DFT results

SevenNet-l3i5 (machine-learned potential) gives Y₂AsO₂ (I4/mmm, tetragonal) a ΔH_f of -2.67 eV per atom.

GGA-PBEsol gives stannite Cu2ZnGeSe4 (I-42m) a ΔH_f of -0.34 eV per atom.